the MnP-type NiSi(010) / 7 B atoms per nm² / MnP-type NiSi(010) junction (listed from the bottom up, close-packed rows parallel) was studied in r2SCAN + Landauer transport (remark: this method missed its lab check on sharp joins of pure metals; an idealized interface), where its specific resistance equals 1.61 fΩ m², its mean electron reflection probability equals 47.4 % and its Landauer conductance per area equals 0.2934 ×10¹⁵ S/m².

the Σ7 (111) twist grain boundary in rock-salt TiN was studied in LAK + Landauer transport (remark: the same calculation in r2SCAN missed its lab check on pure metals' clean boundaries), where its specific resistance equals 0.937 fΩ m², its mean electron reflection probability equals 55.3 % and its Landauer conductance per area equals 0.5908 ×10¹⁵ S/m².

the Σ5 (430)/(100)[001] asymmetric tilt grain boundary in fcc Ag was studied in r2SCAN + Landauer transport (remark: this method missed its lab check), where its specific resistance equals 0.209 fΩ m², its mean electron reflection probability (incident from the (430) grain) equals 17.8 %, its mean electron reflection probability (incident from the (100) grain) equals 13.3 % and its Landauer conductance per area equals 0.7424 ×10¹⁵ S/m².

Within r2SCAN + Landauer transport, the bcc Mo(110)/TiN(111)/bcc Mo(110) junction with 7 atomic layers of N-terminated rock-salt TiN (from bottom to top, 10:9:10 cell coincidence, strain no more than 0.9%, close-packed rows aligned) (remark: this method missed its lab check on sharp joins of pure metals; an idealized interface) is found to have a specific resistance of 2.40 fΩ m², a mean electron reflection probability of 73.3 % and a Landauer conductance per area of 0.3058 ×10¹⁵ S/m².

the asymmetric 101° grain boundary (-1 -2 0)/(0 2 1) in C49 ZrSi2 was studied in PBEsol + Landauer transport (remark: the same calculation in r2SCAN missed its lab check on pure metals' clean boundaries; a form of nearly equal energy has another resistance; may not be converged), where its specific resistance equals 5.78 fΩ m², its mean electron reflection probability (incident from the (-1 -2 0) grain) equals 63.7 %, its mean electron reflection probability (incident from the (0 2 1) grain) equals 68.4 % and its Landauer conductance per area equals 0.1144 ×10¹⁵ S/m².

the asymmetric 50.1° grain boundary (2 -3 0)/(-2 8 -7) (Σ39) in CsCl-type NiAl was studied in r2SCAN + Landauer transport (remark: this method missed its lab check on pure metals' clean boundaries; a form of nearly equal energy has another resistance), where its specific resistance equals 0.743 fΩ m², its mean electron reflection probability (incident from the (2 -3 0) grain) equals 42.9 %, its mean electron reflection probability (incident from the (-2 8 -7) grain) equals 43.9 % and its Landauer conductance per area equals 0.5841 ×10¹⁵ S/m².

the Σ29 (423)[11-2] symmetric tilt grain boundary in CsCl-type IrAl was studied in PBEsol with spin–orbit coupling + Landauer transport (remark: the same calculation in r2SCAN missed its lab check on pure metals' clean boundaries), where its specific resistance equals 10.1 fΩ m², its mean electron reflection probability equals 75.6 % and its Landauer conductance per area equals 0.07490 ×10¹⁵ S/m².

the bcc Mo(110) / 3.1 O atoms per nm² / hcp Ru(0001) junction (bottom layer named first, 14:15 surface-cell coincidence, residual strain ≤ 1.4%, close-packed rows at 11° to those of the preceding crystal) was studied in PBEsol + Landauer transport (remark: the same calculation in r2SCAN missed its lab check on sharp joins of pure metals; an idealized interface), where its specific resistance equals 0.931 fΩ m², its mean electron reflection probability (incident from the lower Mo) equals 50.1 %, its mean electron reflection probability (incident from the upper Ru) equals 63.2 % and its Landauer conductance per area equals 0.6087 ×10¹⁵ S/m².

the (101̄7)[12̄10] STGB in hcp Ru was studied in PBEsol + Landauer transport (remark: the same calculation in r2SCAN missed its lab check), where its specific resistance equals 0.689 fΩ m², its mean electron reflection probability equals 54.2 % and its Landauer conductance per area equals 0.7863 ×10¹⁵ S/m².

the asymmetric 40.5° grain boundary (5 -14 3)/(-5 -13 6) (Σ23) in fcc Ir was studied in LAK + Landauer transport (remark: the same calculation in r2SCAN missed its lab check), where its specific resistance equals 0.716 fΩ m², its mean electron reflection probability (incident from the (5 -14 3) grain) equals 59.2 %, its mean electron reflection probability (incident from the (-5 -13 6) grain) equals 58.5 % and its Landauer conductance per area equals 0.8219 ×10¹⁵ S/m².

Within LAK + Landauer transport, Al substituting for Cu at the asymmetric 37° grain boundary (-4 -3 5)/(-1 0 1) in θ-CuAl2 (lowest-energy candidate structure, antisites per unit area: 3.47 nm⁻²) (remark: the same calculation in r2SCAN missed its lab check on pure metals' clean boundaries) is found to have a specific resistance of 0.597 fΩ m², a mean electron reflection probability (incident from the (-4 -3 5) grain) of 36.3 %, a mean electron reflection probability (incident from the (-1 0 1) grain) of 36.6 % and a Landauer conductance per area of 0.6106 ×10¹⁵ S/m².

Within LAK + Landauer transport, the bcc Mo(110) / 7.1 N atoms per nm² / bcc Mo(110) junction (listed from the bottom up, close-packed rows parallel) (remark: the same calculation in r2SCAN missed its lab check on sharp joins of pure metals; an idealized interface) is found to have a specific resistance of 0.941 fΩ m², a mean electron reflection probability of 51.2 % and a Landauer conductance per area of 0.5446 ×10¹⁵ S/m².

the Σ89 (850)[001] symmetric tilt grain boundary in fcc Rh was studied in LAK + Landauer transport (remark: the same calculation in r2SCAN missed its lab check), where its specific resistance equals 0.302 fΩ m², its mean electron reflection probability equals 41.7 % and its Landauer conductance per area equals 1.382 ×10¹⁵ S/m².

the 34.3° [110] (6̄ 6 5)/(1 1̄ 3̄) ATGB in RuAl (CsCl structure) was studied in PBEsol + Landauer transport (remark: the same calculation in r2SCAN missed its lab check on pure metals' clean boundaries), where its specific resistance equals 1.37 fΩ m², its mean electron reflection probability (incident from the (-6 6 5) grain) equals 65.7 %, its mean electron reflection probability (incident from the (1 -1 -3) grain) equals 64.5 % and its Landauer conductance per area equals 0.4752 ×10¹⁵ S/m².

Al substituting for Rh at the asymmetric 52.2° grain boundary (3 -4 0)/(2 -11 10) (Σ75) in CsCl-type RhAl (lowest arrangement found, 6.01 antisite atoms per nm²) was studied in LAK + Landauer transport (remark: the same calculation in r2SCAN missed its lab check on pure metals' clean boundaries), where its specific resistance equals 5.27 fΩ m², its mean electron reflection probability (incident from the (3 -4 0) grain) equals 68.2 %, its mean electron reflection probability (incident from the (2 -11 10) grain) equals 68.0 % and its Landauer conductance per area equals 0.1291 ×10¹⁵ S/m².

Within PBEsol + Landauer transport, the Σ73 (830)[001] symmetric tilt grain boundary in fcc Cu (remark: the same calculation in r2SCAN missed its lab check) is found to have a specific resistance of 0.152 fΩ m², a mean electron reflection probability of 14.9 % and a Landauer conductance per area of 0.9796 ×10¹⁵ S/m².

the hcp Ti(0001)/fcc Ir(111) interface (bottom layer named first, 13:16 surface-cell coincidence, residual strain ≤ 1.4%, close-packed rows at 14° to those of the preceding crystal) was studied in PBEsol with spin–orbit coupling + Landauer transport (remark: the same calculation in r2SCAN missed its lab check; an idealized interface; may not be converged), where its specific resistance equals 2.21 fΩ m², its mean electron reflection probability (incident from the lower Ti) equals 54.1 %, its mean electron reflection probability (incident from the upper Ir) equals 83.4 % and its Landauer conductance per area equals 0.3104 ×10¹⁵ S/m².

the (40-43) twin boundary in WC-type WC was studied in LAK + Landauer transport (remark: the same calculation in r2SCAN missed its lab check on pure metals' clean boundaries), where its specific resistance equals 7.00 fΩ m², its mean electron reflection probability equals 59.4 % and its Landauer conductance per area equals 0.08486 ×10¹⁵ S/m².

the Σ51 (551)[1-10] symmetric tilt grain boundary in rock-salt ZrN was studied in PBEsol + Landauer transport (remark: the same calculation in r2SCAN missed its lab check on pure metals' clean boundaries), where its specific resistance equals 0.634 fΩ m², its mean electron reflection probability equals 41.9 % and its Landauer conductance per area equals 0.6611 ×10¹⁵ S/m².

Within PBEsol + Landauer transport, the Σ73 (11 -3 4)[11-2] symmetric tilt grain boundary in bcc W (remark: the same calculation in r2SCAN missed its lab check) is found to have a specific resistance of 1.45 fΩ m², a mean electron reflection probability of 57.6 % and a Landauer conductance per area of 0.3987 ×10¹⁵ S/m².

the L12 Al3Sc(111) / 3 atomic planes of Ta-terminated rock-salt TaN(111) / L12 Al3Sc(111) junction (bottom layer first, near-coincidence cell with 4, 13 and 4 surface unit cells, strain no more than 2.1%, twist angles between neighbouring crystals' close-packed directions θ1 = 14°, θ2 = 14°, parallel lead orientations (no twin)) was studied in PBEsol + Landauer transport (remark: the same calculation in r2SCAN missed its lab check on sharp joins of pure metals; an idealized interface), where its specific resistance equals 2.36 fΩ m², its mean electron reflection probability equals 55.9 % and its Landauer conductance per area equals 0.2368 ×10¹⁵ S/m².

the bcc W(110) / Si-terminated fluorite CoSi2(111) junction (listed from the bottom up, matched at 12:7 surface cells, strained by up to 1.4%, each crystal's close-packed rows turned from the last one's by 24°) was studied in PBEsol with spin–orbit coupling + Landauer transport (remark: the same calculation in r2SCAN missed its lab check on sharp joins of pure metals; an idealized interface), where its specific resistance equals 2.32 fΩ m², its mean electron reflection probability (incident from the lower W) equals 62.9 %, its mean electron reflection probability (incident from the upper CoSi2) equals 66.4 % and its Landauer conductance per area equals 0.2789 ×10¹⁵ S/m².

Within LDA + Landauer transport, the fcc Cu(001) / Ru-terminated CsCl-type RuAl(001) junction (bottom layer named first, 13:10 surface-cell coincidence, residual strain ≤ 1.7%, close-packed rows at 15° to those of the preceding crystal) (remark: the same calculation in r2SCAN missed its lab check on sharp joins of pure metals; an idealized interface; its magnetic state is unsure; a layer is distorted or partly rebuilt; a lower structure may exist) is found to have a specific resistance of 1.07 fΩ m², a mean electron reflection probability (incident from the lower Cu) of 52.7 %, a mean electron reflection probability (incident from the upper RuAl) of 58.2 % and a Landauer conductance per area of 0.5203 ×10¹⁵ S/m².

Within PBEsol + Landauer transport, the L12 Al3Sc(111) / CsCl-type RhAl(110) junction (bottom layer named first, 5:12 surface-cell coincidence, residual strain ≤ 1.5%, close-packed rows at 19° to those of the preceding crystal) (remark: the same calculation in r2SCAN missed its lab check on sharp joins of pure metals; an idealized interface) is found to have a specific resistance of 3.54 fΩ m², a mean electron reflection probability (incident from the lower Al3Sc) of 67.2 %, a mean electron reflection probability (incident from the upper RhAl) of 58.9 % and a Landauer conductance per area of 0.1783 ×10¹⁵ S/m².

Within PBEsol + Landauer transport, the hcp Ru(0001) / C11b Re2Al(103) junction (lowest layer listed first, 18 and 6 surface cells matched, strain within 2.8%, close-packed rows parallel) (remark: the same calculation in r2SCAN missed its lab check on sharp joins of pure metals; an idealized interface; a lower structure may exist) is found to have a specific resistance of 1.48 fΩ m², a mean electron reflection probability (incident from the lower Ru) of 76.7 %, a mean electron reflection probability (incident from the upper Re2Al) of 38.2 % and a Landauer conductance per area of 0.3874 ×10¹⁵ S/m².

the junction formed by CsCl-type IrAl(110) on bcc W(110) (lowest layer listed first, 4 and 2 surface cells matched, strain within 2.9%, close-packed rows parallel) was studied in r2SCAN + Landauer transport (remark: this method missed its lab check on sharp joins of pure metals; an idealized interface), where its specific resistance equals 10.7 fΩ m², its mean electron reflection probability (incident from the lower W) equals 91.4 %, its mean electron reflection probability (incident from the upper IrAl) equals 74.9 % and its Landauer conductance per area equals 0.07792 ×10¹⁵ S/m².

the Σ77 (8-23)[11-2] symmetric tilt grain boundary in fcc Al was studied in LAK + Landauer transport (remark: the same calculation in r2SCAN missed its lab check), where its specific resistance equals 0.303 fΩ m², its mean electron reflection probability equals 29.9 % and its Landauer conductance per area equals 0.9873 ×10¹⁵ S/m².

the W/WO₂/W trilayer of bcc W(110) and approximately 7 Å of WO₂ quenched from the melt (arithmetic mean of 3 small samples, bottom-up order, close-packed directions of the two crystals parallel) was studied in r2SCAN + Landauer transport (remark: this method missed its lab check on sharp joins of pure metals; a learned potential made the glass; the film has reacted with the leads), where its specific resistance equals 18.4 fΩ m².

Within r2SCAN + Landauer transport, the Σ11 (113)[1-10] symmetric tilt grain boundary in bcc Ta (remark: this method missed its lab check) is found to have a specific resistance of 0.754 fΩ m², a mean electron reflection probability of 56.8 % and a Landauer conductance per area of 0.7533 ×10¹⁵ S/m².

the Σ13 (31-40)[0001] symmetric tilt grain boundary in hcp Zr was studied in r2SCAN + Landauer transport (remark: this method missed its lab check; may depend on the cell's size), where its specific resistance equals 2.72 fΩ m², its mean electron reflection probability equals 56.7 % and its Landauer conductance per area equals 0.2086 ×10¹⁵ S/m².

Within LAK + Landauer transport, the hcp Ru(0001)/fcc Ir(111) interface (the lowest in energy of 3 small samples, listed from the bottom up, strained by up to 0.3%, close-packed rows parallel, with about 50% of the atoms exchanged at random between the two interfacial planes) (remark: the same calculation in r2SCAN missed its lab check on sharp joins of pure metals; the mixing is imposed, and needn't be stable) is found to have a specific resistance of 0.327 fΩ m², a mean electron reflection probability (incident from the lower Ru) of 33.6 %, a mean electron reflection probability (incident from the upper Ir) of 39.8 % and a Landauer conductance per area of 1.123 ×10¹⁵ S/m².

Within LAK + Landauer transport, the all-bcc W(110)/Ta(110)/W(110) junction with 2 atomic layers of Ta (bottom-up layer order, up to 2.7% applied strain, close-packed rows parallel) (remark: the same calculation in r2SCAN missed its lab check on sharp joins of pure metals; an idealized interface) is found to have a specific resistance of 1.41 fΩ m², a mean electron reflection probability of 48.9 % and a Landauer conductance per area of 0.3471 ×10¹⁵ S/m².